Simulation summary

r2SCAN on r2SCAN+rVV10 geometries predicts that an O atom (in Cl3HHfInO2; bonded to Hf and In) of the adsorbed product of the step In-O-H* + HfCl4 → In-O-HfCl3* + HCl (earlier: InMe3 binds at O-H and loses Me as CH4, then H2O replaces the grafted group's Me with OH, releasing CH4 (twice)) on α-cristobalite SiO2(101) with 4.9 Q³ silanols/nm² (coverage 0.61 per nm²) (remark: the product may have lower forms) has a Bader atomic charge q(O) in the electronic ground state of -1.17 e, a Bader charge of O with the core hole (hole charge included) of -0.70 e and a screening electrons gained by the adsorbate with the core hole (Bader count, which overstates charge transfer) of 0.16.

r2SCAN on r2SCAN+rVV10 geometries predicts that an O atom (in C5H7O2; bonded to C, and to Hf of the surface) of reacted acetylacetone (enol) (split into C5H7O2 (on Hf) and H (on N)) on HfO2(001) (monoclinic, aminated, 3.8 bridging NH2 + 3.8 bridging OH per nm²) (coverage 0.95 per nm²) (remark: the surface is metastable, as it has a lower form; other products may be lower) has a Bader atomic charge q(O) in the electronic ground state of -1.23 e, a Bader charge of O with the core hole (hole charge included) of -0.75 e and a screening electrons gained by the adsorbate with the core hole (Bader count, which overstates charge transfer) of 0.18.

r²SCAN gives the Ga-C pair (Ga(Al)–C(Al)) in α-Al2O3 (charge +1) a Bader partial charge q on one oxygen atom lying 3.3 Å from the defect center of -1.57 e, a Bader partial charge q on one oxygen atom lying 3.6 Å from the defect center of -1.68 e, a Bader partial charge q on one aluminum atom lying 3.7 Å from the defect center of 2.52 e, a Bader partial charge q on one oxygen atom lying 4.1 Å from the defect center of -1.68 e and a Bader partial charge q on one aluminum atom lying 4.5 Å from the defect center of 2.52 e.